Calculated properties

crystal  case  theory  remark  result
the reaction OH* → H* + O* on Si-terminated tetragonal MoSi2(112)  -  harmonic transition-state theory on RPBE//rev-vdW-DF2  the surface itself rearranges  200 °C forward rate constant, log10(k/s⁻¹) -4.4; 300 °C forward rate constant, log10(k/s⁻¹) -1.5; 400 °C forward rate constant, log10(k/s⁻¹) 0.6; log₁₀(k_−1/s⁻¹), reverse step, per site with θ = 1 for each reacting adsorbate, T = 300 °C -0.2
NH_ads + O_ads → OH_ads + N_ads on nickel-terminated δ-Ni2Si(100) (lattice constants b < a < c)  -  harmonic transition-state theory on RPBE//rev-vdW-DF2  -  log10 of the site-normalized forward rate constant in s⁻¹ at unit coverages, 200 °C 4.7; log10 of the site-normalized forward rate constant in s⁻¹ at unit coverages, 300 °C 6.1; log10 of the site-normalized forward rate constant in s⁻¹ at unit coverages, 400 °C 7.1; log₁₀(k_−1/s⁻¹), reverse step, per site with θ = 1 for each reacting adsorbate, T = 300 °C 10.4
dissociation of adsorbed N2 into 2 adsorbed N atoms on Ir(111)  -  harmonic transition-state theory on r2SCAN+rVV10//rev-vdW-DF2  the same calculation in rev-vdW-DF2 missed its lab check on barriers  200 °C forward rate constant, log10(k/s⁻¹) -14.5; 300 °C forward rate constant, log10(k/s⁻¹) -9.9; 400 °C forward rate constant, log10(k/s⁻¹) -6.6; log₁₀(k_−1/s⁻¹), reverse step, per site with θ = 1 for each reacting adsorbate, T = 300 °C -10.4; log10 of the reactive sticking coefficient at 300 °C -19.1
reaction TaH3Cp2* → TaH3(Cp)* + (Cp)* on Si-terminated TaSi2(10-12)  -  harmonic transition-state theory on optB88-vdW//rev-vdW-DF2  the same calculation in rev-vdW-DF2 missed its lab check on barriers; it probably has a faster way to split; DFT didn't follow the whole path  200 °C forward rate constant, log10(k/s⁻¹) 4.0; 300 °C forward rate constant, log10(k/s⁻¹) 5.6; 400 °C forward rate constant, log10(k/s⁻¹) 6.7; log10 of the reactive sticking coefficient at 300 °C -0.3
ring-opening step cyclo[CCCHCHCH]* → CCHCHCHC* on the Al-terminated Al3Ti(110) surface  -  harmonic transition-state theory on r2SCAN+rVV10//rev-vdW-DF2  the same calculation in rev-vdW-DF2 missed its lab check on barriers  200 °C forward rate constant, log10(k/s⁻¹) 6.6; 300 °C forward rate constant, log10(k/s⁻¹) 7.8; 400 °C forward rate constant, log10(k/s⁻¹) 8.6; log10 k_r (s⁻¹) for the reverse reaction at 300 °C 11.0
the reaction AlI2* → AlI* + I* on Al-terminated θ-CuAl2(001)  -  harmonic transition-state theory on rev-vdW-DF2  this method missed its lab check on barriers  200 °C forward rate constant, log10(k/s⁻¹) 9.8; 300 °C forward rate constant, log10(k/s⁻¹) 10.3; 400 °C forward rate constant, log10(k/s⁻¹) 10.6; log₁₀(k_−1/s⁻¹), reverse step, per site with θ = 1 for each reacting adsorbate, T = 300 °C 11.4
loss of one Si atom from adsorbed SiOH to the Ru(10-15) surface, leaving OH* and Si*  -  harmonic transition-state theory on rev-vdW-DF2  this method missed its lab check on barriers  200 °C forward rate constant, log10(k/s⁻¹) 2.5; 300 °C forward rate constant, log10(k/s⁻¹) 4.3; 400 °C forward rate constant, log10(k/s⁻¹) 5.5; log₁₀(k_−1/s⁻¹), reverse step, per site with θ = 1 for each reacting adsorbate, T = 300 °C 4.5
elementary step C2H2_ad → 2 CH_ad on Rh(111) with an O precoverage of 11.9 × 10¹⁴ atoms/cm²  simulation cell of 1.01 nm² in the surface plane  harmonic transition-state theory on r2SCAN+rVV10//rev-vdW-DF2  the same calculation in rev-vdW-DF2 missed its lab check on clean surfaces' barriers; the layer rearranges into a higher form than its reference, and a lower one may exist; the slab's lower magnetic state isn't used  200 °C forward rate constant, log10(k/s⁻¹) -1.8; 300 °C forward rate constant, log10(k/s⁻¹) 0.9; 400 °C forward rate constant, log10(k/s⁻¹) 2.7; log₁₀(k_−1/s⁻¹), reverse step, per site with θ = 1 for each reacting adsorbate, T = 300 °C 2.0
reaction Co(tmeda)(C2H4)Cl* → Co(tmeda)Cl* + C2H4* on Al/Co-terminated CoAl(110)  tmeda: tetramethylethylenediamine  harmonic transition-state theory on r2SCAN+rVV10//rev-vdW-DF2  the same calculation in rev-vdW-DF2 missed its lab check on barriers; the energy of spin polarization is rev-vdW-DF2's; a pose with a barely broken bond is lower; may be too high, as its change with spin is borrowed; the slab's lower magnetic state isn't used  200 °C forward rate constant, log10(k/s⁻¹) 8.1; 300 °C forward rate constant, log10(k/s⁻¹) 9.2; 400 °C forward rate constant, log10(k/s⁻¹) 9.9
surface decomposition of Nb(CH3)Cl* to Nb(CH3)* + Cl* on the Si termination of NbSi2(10-12)  -  harmonic transition-state theory on r2SCAN+rVV10//rev-vdW-DF2  the same calculation in rev-vdW-DF2 missed its lab check on barriers  200 °C forward rate constant, log10(k/s⁻¹) 4.6; 300 °C forward rate constant, log10(k/s⁻¹) 6.2; 400 °C forward rate constant, log10(k/s⁻¹) 7.4; log₁₀(k_−1/s⁻¹), reverse step, per site with θ = 1 for each reacting adsorbate, T = 300 °C 7.4
the reaction Ta((CH3)3CNH)(NH)* → Ta(NH)* + (CH3)3CNH* on N-terminated ε-TaN(10-11)  -  harmonic transition-state theory on r2SCAN+rVV10//rev-vdW-DF2  the same calculation in rev-vdW-DF2 missed its lab check on barriers  200 °C forward rate constant, log10(k/s⁻¹) 4.2; 300 °C forward rate constant, log10(k/s⁻¹) 5.7; 400 °C forward rate constant, log10(k/s⁻¹) 6.8; log₁₀(k_−1/s⁻¹), reverse step, per site with θ = 1 for each reacting adsorbate, T = 300 °C 6.2
CH3CH2C* → CH3CHC* + H* on the Ni/Si-terminated NiSi(010) surface (lattice parameters b < a < c)  -  harmonic transition-state theory on r2SCAN+rVV10//rev-vdW-DF2  the same calculation in rev-vdW-DF2 missed its lab check on barriers  200 °C forward rate constant, log10(k/s⁻¹) 8.1; 300 °C forward rate constant, log10(k/s⁻¹) 8.9; 400 °C forward rate constant, log10(k/s⁻¹) 9.4; log₁₀(k_−1/s⁻¹), reverse step, per site with θ = 1 for each reacting adsorbate, T = 300 °C 5.3
dissociation of Al(acac)* into Al* and acac* on Ni(111)  acac: acetylacetonate  harmonic transition-state theory on RPBE//rev-vdW-DF2  -  200 °C forward rate constant, log10(k/s⁻¹) -18.5; 300 °C forward rate constant, log10(k/s⁻¹) -13.3; 400 °C forward rate constant, log10(k/s⁻¹) -9.6; log₁₀(k_−1/s⁻¹), reverse step, per site with θ = 1 for each reacting adsorbate, T = 300 °C 10.5
AlClI3* → AlClI2* + I* on Al/Ni-terminated NiAl(110)  -  harmonic transition-state theory on r2SCAN+rVV10//rev-vdW-DF2  the same calculation in rev-vdW-DF2 missed its lab check on barriers; an adsorbate has partly split; the saddle has no imaginary mode on a rigid slab  200 °C forward rate constant, log10(k/s⁻¹) 12.0; 300 °C forward rate constant, log10(k/s⁻¹) 12.1; 400 °C forward rate constant, log10(k/s⁻¹) 12.1
reaction Si2* → 2 Si* on Si-terminated C54-TiSi2(111)  -  harmonic transition-state theory on rev-vdW-DF2  this method missed its lab check on barriers; the saddle has no imaginary mode on a rigid slab; the surface itself rearranges  200 °C forward rate constant, log10(k/s⁻¹) 7.0; 300 °C forward rate constant, log10(k/s⁻¹) 8.0; 400 °C forward rate constant, log10(k/s⁻¹) 8.8
elementary step Zn(C2H5)* → Zn* + C2H5* on the (0001) surface of cobalt  -  harmonic transition-state theory on optB88-vdW//rev-vdW-DF2  the same calculation in rev-vdW-DF2 missed its lab check on barriers  200 °C forward rate constant, log10(k/s⁻¹) 3.6; 300 °C forward rate constant, log10(k/s⁻¹) 5.0; 400 °C forward rate constant, log10(k/s⁻¹) 6.0; log₁₀(k_−1/s⁻¹), reverse step, per site with θ = 1 for each reacting adsorbate, T = 300 °C 6.2